Within r2SCAN+U+rVV10 shifted to the HSE06 gap, rubidium manganese tribromide [P6_3cm, #185] is found to have an optical absorption edge at 1 μm⁻¹ (direct transitions only) of 4.79 eV, a theoretical absorption threshold measured from the band-gap energy of 0.05 eV, an optical absorption edge at 10 μm⁻¹ (direct transitions only) of 4.95 eV, an absorption coefficient at 589 nm from direct transitions of 0.00 per μm and a photovoltaic efficiency limit of a 0.5 μm film from direct optical transitions of 0.0 %.
Sr6V9O2S22 [P-1, #2] was studied in r²SCAN, where its C24 equals -6.3 GPa, its C25 equals 0.5 GPa, its C26 equals -0.1 GPa, its C34 equals 13.3 GPa, its C35 equals 0.1 GPa and its C36 equals 1.5 GPa.
MnAgAu2 [Fm-3m, #225] was studied in r²SCAN, where its density of states at the Fermi level equals 0.30 per eV per atom.
NdFe3(BO3)4 [R32] was studied in r2SCAN+U, where its C11 equals 327 GPa, its C12 equals 191 GPa, its C13 equals 112 GPa, its C33 equals 206 GPa, its C44 equals 50.7 GPa and its C14 equals 27.9 GPa.
Within r²SCAN, BaCeTcN4 [P2_1/m, #11] is found to have an avg. Bader vol. (Ba) of 26.7 Å³, an avg. Bader vol. (Ce) of 18.6 Å³, an avg. Bader vol. (Tc) of 11.5 Å³ and an avg. Bader vol. (N) of 17.7 Å³.
Within r²SCAN, rubidium tetraperoxoniobate [I-42m, #121] is found to have a cell volume per atom of 16.7 Å³ per atom.
Sc2Cu2Ge3 [Cmcm, #63] was studied in r²SCAN, where its absorptive part of the interband relative permittivity at 0.5 eV equals 37, its absorptive part of the interband relative permittivity at 0.75 eV equals 29, its absorptive part of the interband relative permittivity at 1 eV equals 25, its absorptive part of the interband relative permittivity at 1.25 eV equals 25, its absorptive part of the interband relative permittivity at 1.5 eV equals 26 and its absorptive part of the interband relative permittivity at 2 eV equals 22.
ordered YZnGe0.5Si0.5 [Pmmn, #59] was studied in r²SCAN, where its avg. Bader vol. (Y) equals 16.4 Å³, its avg. Bader vol. (Zn) equals 18.6 Å³, its avg. Bader vol. (Ge) equals 25.4 Å³ and its avg. Bader vol. (Si) equals 23.9 Å³.
Sr2CaPd8Pt [R-3m, #166] was studied in r²SCAN, where its avg. Bader vol. (Sr) equals 17.1 Å³, its avg. Bader vol. (Ca) equals 14.2 Å³, its avg. Bader vol. (Pd) equals 19.6 Å³ and its avg. Bader vol. (Pt) equals 22.8 Å³.
CsTiVF6 [Imma, #74] was studied in r2SCAN+U, where its formation energy per atom equals -3.38 eV/atom.
CoNiPt4 [P4/mmm, #123] was studied in r²SCAN, where its Ni quadrupolar coupling constant CQ (absolute value) equals 15.9 MHz and its highest Ni NQR frequency equals 7.97 MHz.
Within r2SCAN+rVV10, Y6GeTe5 [C2/m, #12] (remark: metallic, and in good metals electrons carry most of the heat) is found to have a Pugh's ductility index (B/G) of 1.83, a longitudinal sound velocity vL of 4.32 km/s, a S-wave velocity VS of 2.43 km/s, an average sound velocity of 2.71 km/s, a θ_Debye of 264 K and an amorphous limit of the lattice thermal conductivity of 0.55 W/m-K.
Ba3Sr2Pd3 [Cm, #8] was studied in r²SCAN, where its barium 5d density of states at the Fermi energy per eV per barium atom equals 0.64, its strontium 4d density of states at the Fermi energy per eV per strontium atom equals 0.58 and its palladium 4d density of states at the Fermi energy per eV per palladium atom equals 0.039.
Within r²SCAN, LaPtSiN [P4/nmm, #129] is found to have an optical dielectric constant (real part, 633 nm) of 5.6 and an imaginary part of the relative permittivity at 633 nm of 7.7.
Cs2CuCdBr5 [Cmc2_1, #36] was studied in r2SCAN+rVV10, where its formation energy per atom equals -1.33 eV/atom.
Within r²SCAN, NaAg5F6 [C2/m, #12] is found to have a r2SCAN gap without SOC of 0.36 eV.